Computed values

Al2NbW5 (Cmmm) / r²SCAN+SOC / calculated VBM–CBM gap 0.00 eV
Al4BP5 (I-4m2) / SCAN+rVV10 / heat of formation -0.53 eV/atom
RuPtAl2 (P4/mmm) / PBEsol / C13 152.7 GPa / C33 336.0 GPa / C44 124.6 GPa / ν (Hill average) 0.267 / polycrystalline longitudinal elastic wave velocity vl 5.955 km s⁻¹ / vt (polycrystal) 3.357 km s⁻¹
RuCo2Ni2Si10 (R3m), at 6 GPa / PBEsol / electronic density of states near the Fermi level (within about 0.4 eV) 0.266 states/eV per atom
Sc4TeSe5 (C2), +1.2% uniaxial strain along [100] / PBEsol (remark: doubtful) / electron effective mass m* 1.18 m0
ZnBr2, ultrathin sheet / r2SCAN / conduction band minimum below the vacuum level 3.32 eV
Mg2Cu3SbO6 (R-3c), -2.4% biaxial strain in the (10-10) plane / PBEsol / calculated VBM–CBM gap 1.23 eV
SrHOBr (C2/m) / SevenNet-l3i5 (machine-learned potential) / V/N 21.6 Å^3/atom
CaCoNiSn2 (I-4m2) / optPBE-vdW / net spin moment 0.20 Bohr magnetons per atom
HfZr3Ti4Ge4 (Amm2), -3.6% biaxial strain in the (010) plane, other dimensions held / PBEsol / calculated VBM–CBM gap 0.00 eV
In2PbCl2Br2 (C2/m), -1.2% biaxial strain in the (001) plane / DD-r²SCANH / calculated direct band gap 3.015 eV
BaYMn4P4 (P4/mmm), at 1.5 GPa / PBEsol+DMFT / largest lasting magnetic moment of any d shell in the paramagnetic regime 1.155 μB / largest equal-time local magnetic moment of any d shell 2.199 μB / quasiparticle mass enhancement 1/Z 2.607